Calculated properties

Within r2SCAN+rVV10, Ba$_{2}$YPuS$_{6}$ in P2$_{1}$/c is found to have a distance between the nearest plutonium and sulfur atoms of 2.58 Å, a distance between the nearest yttrium and sulfur atoms of 2.68 Å and a distance between the nearest barium and sulfur atoms of 3.14 Å.

Within DFT-r2SCAN, Li$_{6}$Ag$_{5}$Zn in C2/m is found to have a distance between the nearest lithium and silver atoms of 2.70 Å and a distance between the nearest lithium and zinc atoms of 2.73 Å.